Computed values

Q: What does SOGGA give for hexagonal W6Co3NiAl6 (space group P-6) (remark: doubtful: it includes the strain energy of another functional's geometry)?
A: The ΔE_mix vs. P-62m W3Co2Al3 and P-62m W3Ni2Al3 is 0.157 meV/atom.